Calculated properties

Task: estimate the DFT (r2SCAN) result for ZrSc2N3 [#12].
Answer: mean surface energy of the equilibrium morphology 1.47 J/m^2, flatness of the equilibrium crystal habit 1, crystal elongation from the Wulff construction 1, sphericity Ψ of the equilibrium particle shape 0.81 and formation energy ΔEf for a 5 nm crystallite -1.984 eV atom⁻¹

Q: What does DFT (r2SCAN) give for La2SnO5 [Pnma]?
A: The mean surface energy of the equilibrium morphology is 0.91 J/m^2, the area fraction of the dominant facet family in the Wulff shape is 53 %, the flatness of the equilibrium crystal habit is 1.2, the crystal elongation from the Wulff construction is 1.221, the sphericity Ψ of the equilibrium particle shape is 0.88 and the formation energy ΔEf for a 5 nm crystallite is -2.910 eV atom⁻¹.